First-principles data

1. substrate-free HfO2 film with a thickness of 8 cation layers, cut parallel to the (101) plane of the polar Pca21 crystal, polarized along c, with OH⁻ and H⁺ bound to the positive and negative surfaces respectively, each at a coverage of 2 per 36 Å²: r2SCAN+rVV10 (remark: not checked against measurements; includes the effect of the field from its faces' net charge; the bare film is only metastable) H2O adsorption energy per pair of charges placed on the faces, relative to the clean slab (negative if exothermic) -2.528 eV
2. a free-standing (001) film of 6 cation layers cut from polar orthorhombic (Pca21) ZrO2, polar axis c, with 1 × (O replaced by NH) on each face per 27 Å² cell, faces named by its polarization as cut: LDA on r2SCAN+rVV10 geometries (remark: not checked against measurements; the film left that phase as it relaxed, and what it became depends on the search; rough, as the bare film leaves this phase) substitution energy relative to the clean slab, per O replaced by NH, with NH3 as reactant and H2O as by-product (negative if exothermic) 1.071 eV
3. substrate-free Hf0.5Zr0.5O2 film 8 cation layers thick, cut parallel to the (100) plane of the tetragonal P42/nmc crystal, Miller indices referred to a 3.6 × 3.6 × 5.2 Å cell, alternating Hf and Zr planes, 1 O replaced by NH per 37 Å² cell on each surface: r2SCAN on r2SCAN+rVV10 geometries (remark: not checked against measurements; the bare film is only metastable; it may have no barrier to the lower form; only metastable) substitution energy relative to the clean slab, per O replaced by NH, with NH3 as reactant and H2O as by-product (negative if exothermic) 0.908 eV